Simulation summary

| Formula | System | Theory | Remark | Initial-state O 1s core-level binding energy shift relative to the O average in the defect-free film [eV] | O 1s BE shift (initial state only, same atom, defective minus pristine) [eV] |
|---|---|---|---|---|---|
| amorphous InGaZnO4 | O atom (bonded to 1 In, 2 Ga and 1 Zn; to 1 In and 2 Ga without the defect; 2.90 Å from the defect) at interstitial H (charge -1; as H on metal; nearest metals In at 2.1 Å, In at 2.1 Å, Zn at 2.7 Å, Ga at 2.7 Å and In at 2.7 Å) | r²SCAN | not checked against measurements; a learned potential made the glass; usually not the lowest form at this charge; without the cell's charged background, about 0.2 eV higher per unit of positive charge; with the core hole its sign may differ | 0.45 | -0.09 |